When a β-Ga$_{2}$O$_{3}$ film (C2/m phase, (010) orientation, free-standing, 10 cation layers) (indexed on a 12.2 × 3.0 × 5.8 Å cell, with 2 × (O replaced by 2 Cl) on each face per 69 Å² cell) is calculated with r2SCAN+rVV10 (remark: not checked against measurements), the E$_{surf}$ (mean of both faces, relative to the crystal and free HCl and H2O at 0 K) is 0.81 J/m², the energy relative to the bulk β (C2/m) phase and free HCl and H2O at 0 K is 174.5 meV per cation, the ΔE$_{rxn}$ per O exchanged for 2 Cl (clean-slab reference, HCl consumed, H$_{2}$O formed, negative if favored) is -2.098 eV and the absolute vacuum-level difference between the two surfaces is 0.00 eV.
We ran r2SCAN on r2SCAN+rVV10 geometries on the reaction Si-N + CH3OH → Si-OCH3 + H-N of one molecule with one Si-N bond in amorphous SiOCN containing 11 atomic percent hydrogen (modeled as Si$_{40}$O$_{40}$N$_{18}$C$_{10}$H$_{14}$) (at one 1.75 Å bond picked for a low product, with the attacked Si bonded to 2 O and 2 N, and the leaving N to 3 Si at angles of 125° and 126° to the bond) (remark: barely checked against measurements; the glass is a bond-switching model; probably about 0.2 eV too low, to judge by coupled cluster on molecules) and found that its energy of the transition state with respect to the separated reactants (free molecule and glass) is 1.19 eV and its ΔE‡ relative to the molecule's lowest minimum beside the bond is 1.63 eV.
We ran r2SCAN+rVV10 with HSE06 band edges on a N-on-Se substitution (NSe) in ordered GeSe$_{0.25}$S$_{0.75}$ (P$\bar{1}$, no. 2) (an ordered alloy, in the growth that favours it most, with chemical potentials relative to the elements of -1.03 eV for N and -0.48 eV for Se) (remark: not checked against measurements) and found that its energy of formation for net charge 0 with the electron chemical potential at the VBM is 2.36 eV, its energy of formation for net charge -1 with the electron chemical potential at the VBM is 2.56 eV and its formation energy for E$_{F}$ in the middle of the band gap is 1.75 eV.
When NH$_{3}$* → NH$_{2}$* + H* on Ru(10$\bar{1}$5) with 1.2 nm⁻² of preadsorbed 1,3-cyclohexadiene (1.69 nm² cell, chd: 1,3-cyclohexadiene) is calculated with r2SCAN+rVV10//rev-vdW-DF2 (remark: the same calculation in rev-vdW-DF2 missed its lab check on clean surfaces' barriers; any barrier to entering the layer is left out), the apparent activation energy relative to the gas-phase reactant is -0.26 eV.